{"formula": "Cd2Ta2O7 (cadmium pyrotantalate)", "sg": "Fd-3m", "xc": "r2SCAN meta-GGA", "E_hull [meV/atom]": 0.0, "cohesive energy E_c [eV per atom]": 5.95, "crystal density [g/cc]": 8.27, "heat of formation with spin-orbit effects included [eV per atom]": -2.499}
{"formula": "CaCl2-type platinum(IV) oxide", "case": "temperature: 300 K", "xc": "r2SCAN meta-GGA", "grain-interior phonon thermal conductivity parallel to a at 100 nm grain size [W m-1 K-1]": 36, "b-axis κ_ph within one 100 nm crystallite [W m-1 K-1]": 32, "lattice contribution to the thermal conductivity along c within one grain of size 100 nm [W m-1 K-1]": 71}
{"formula": "gamma-diindium triselenide", "case": "electron carriers", "xc": "r2SCAN + spin-orbit coupling", "thermopower at 600 K for a doping level of 1e+18 cm⁻³ [μV/K]": -349, "thermopower at 600 K for a doping level of 1e+19 cm⁻³ [μV/K]": -169, "thermopower at 600 K for a doping level of 1e+20 cm⁻³ [μV/K]": -52}
{"formula": "Sr2Pt(OH)8", "sg": "P21/c", "xc": "HSE06 hybrid DFT", "optical dielectric constant": 3.01, "index of refraction": 1.73, "birefringence Δn": 0.028, "reflectivity below the band gap": 0.072, "electronic polarizability volume [Å³ per formula unit]": 17.3}
{"formula": "Tl2BeF4 (thallium tetrafluoroberyllate)", "sg": "Pnma", "case": "electron carriers", "xc": "HSE06 + spin-orbit coupling", "thermopower at 300 K for a doping level of 1e+18 cm⁻³ [μV/K]": -518, "thermopower at 300 K for a doping level of 1e+19 cm⁻³ [μV/K]": -322, "thermopower at 300 K for a doping level of 1e+20 cm⁻³ [μV/K]": -149, "thermopower at 300 K for a doping level of 1e+21 cm⁻³ [μV/K]": -54}
{"formula": "In2SeS", "sg": "R3m", "case": "electron carriers", "xc": "r2SCAN + spin-orbit coupling", "remark": "The undoped crystal's own electrons and holes change the coefficient by 10 μV/K or more up to 10¹⁸ per cm³ at 300 K, up to 10¹⁹ at 600 K and up to 10²⁰ at 900 K, and the second set's often at heavier doping and lower temperature too. Those values hang on the gap, and on giving electrons and holes the same relaxation time. r2SCAN usually makes a gap too narrow. HSE06 gives these bands a gap of 0.49 eV", "(PF/τ)_max (300 K) [×10¹⁰ W/(m K² s)]": 20, "(PF/τ)_max (600 K) [×10¹⁰ W/(m K² s)]": 64, "(PF/τ)_max (900 K) [×10¹⁰ W/(m K² s)]": 110}
{"formula": "strontium titanium oxide (SrTi2O5)", "sg": "C2", "case": "temperature: 300 K", "xc": "r2SCAN meta-GGA", "median heat-carrier MFP [nm]": 1.8, "median v_g of heat-carrying phonons [km/s]": 2.6, "median relaxation time τ of the heat carriers [ps]": 0.98}
{"formula": "Zn3TeS2", "sg": "Cc", "case": "at 300 K", "xc": "r2SCAN meta-GGA", "κ_ph [W m-1 K-1]": 14, "phonon thermal conductivity of the isotopically pure crystal [W m-1 K-1]": 14, "phonon thermal conductivity for a grain size of 100 nm [W m-1 K-1]": 4.9, "lattice thermal diffusivity α_L [mm²/s]": 7.9, "ρc_v [MJ/(m³ K)]": 1.72, "heat-capacity-weighted mean anharmonic linewidth relative to frequency (%)": 1.7}
{"formula": "Ba2TeS", "sg": "P63/mmc", "xc": "r2SCAN+rVV10", "rms vibrational amplitude of barium along a single axis at T = 0 K [Å]": 0.041, "rms vibrational amplitude of tellurium along a single axis at T = 0 K [Å]": 0.042, "rms vibrational amplitude of sulfur along a single axis at T = 0 K [Å]": 0.059}
{"formula": "silver tantalum telluride (Ag3TaTe4)", "sg": "P-43m", "case": "temperature: 600 K", "xc": "r2SCAN+rVV10", "phonon frequency below which 50% of the heat is carried [cm^-1]": 15, "phonon frequency below which 90% of the heat is carried [cm^-1]": 36}
{"formula": "Gd5O4(SeO3)2Br3", "sg": "C2/m", "xc": "r2SCAN and HSE06", "static k value": 18.4}
{"formula": "Sr2GdRuO6", "sg": "I4/m", "xc": "HSE06 hybrid DFT", "optical dielectric constant": 4.93, "index of refraction": 2.22, "birefringence Δn": 0.013, "reflectivity below the band gap": 0.144, "electronic polarizability volume [Å³ per formula unit]": 18.9}